| Compound | Space group | System | Method | Harmonic average of the effective mass of holes over crystal directions [m_0] |
|---|---|---|---|---|
| AlGaO6Sc2 | R3, no. 146 | +3% biaxial strain in the (0001) plane | DFT-LDA | 1.064 |